DFT results

An O atom (bonded to 1 In, 1 Ga and 1 Zn; 2.91 Å from the defect) at interstitial H (charge -1; as H on metal; nearest metals Zn at 1.7 Å, In at 2.0 Å, Ga at 2.4 Å, Zn at 3.0 Å and Ga at 3.1 Å) in a-InGaZnO4 (cooling rate 3 K/ps) was studied in HSE06 on r2SCAN geometries (remark: such values missed their lab check; a learned potential made the glass; usually not the lowest form at this charge), where its quadrupole coupling C_Q of ¹⁷O equals 5.53 MHz.